Calculated properties

When gaseous HfBr3⁻ (anion of: hafnium tribromide) is calculated with ωB97M-V//ωB97X-D3(BJ), the ground state multiplicity M is 1. When gaseous Co(SiH3) (name: (silyl)cobalt) is calculated with ωB97M-V//ωB97X-D3(BJ), the ground state multiplicity M is 3. We ran ωB97M-V//PBE0-D3(BJ) on gaseous CoHI (remark: spin-orbit coupling is treated only roughly) and found that its electronic ground-state spin multiplicity is 4. When gaseous IrCp(CO)(NMe3) is calculated with ωB97M-V//PBE0-D3(BJ), the electronic ground-state spin multiplicity is 1. When gaseous NbCl⁻ (anion of: niobium monochloride) is calculated with ωB97M-V//ωB97X-D3(BJ) (remark: a ground state's spin is unsure), the ground state multiplicity M is 6. When gaseous RhCl2Br⁺ (cation of: bromodichlororhodium) is calculated with ωB97M-V//ωB97X-D3(BJ) (remark: a ground state's spin is unsure), the ground state multiplicity M is 4. When gaseous In(iPr)2⁻ (anion of: diisopropylindium) is calculated with ωB97M-V//ωB97X-D3(BJ), the ground state multiplicity M is 1. We ran ωB97M-V//ωB97X-D3(BJ) on gaseous Ir(CO)3⁻ (anion of: tricarbonyliridium) and found that its ground state multiplicity M is 1. We ran ωB97M-V//ωB97X-D3(BJ) on gaseous GeClBr (name: bromochlorogermylene) and found that its ground state multiplicity M is 1. We ran ωB97M-V//ωB97X-D3(BJ) on gaseous SiH2Cl and found that its multiplicity of the most stable spin state is 2. We ran ωB97M-V//PBE0-D3(BJ) on gaseous NbF3 (remark: a ground state's spin is unsure) and found that its electronic ground-state spin multiplicity is 3. We ran ωB97M-V//ωB97X-D3(BJ) on gaseous Cu(acac)(NCMe)⁺ (cation of: (acetonitrile)(acetylacetonato)copper) and found that its ground state multiplicity M is 2. When gaseous HfF3⁻ (anion of: hafnium trifluoride) is calculated with ωB97M-V//ωB97X-D3(BJ), the ground state multiplicity M is 1. When gaseous Ag(CO)⁻ (in loosely held pieces, anion of: carbonylsilver) is calculated with ωB97M-V//ωB97X-D3(BJ), the ground state multiplicity M is 1. We ran ωB97M-V//ωB97X-D3(BJ) on gaseous CoH2 (name: cobalt dihydride) and found that its ground state multiplicity M is 4. When gaseous CoF3⁺ (cation of: cobalt trifluoride) is calculated with ωB97M-V//ωB97X-D3(BJ) (remark: a ground state's spin is unsure), the ground state multiplicity M is 6.